DFT results

According to PBEsol0, an ultrathin sheet of MgSn2GeO4 in Pm, #6 (2-layer) (remark: doubtful) has a CBM depth below vacuum of 2.1 eV.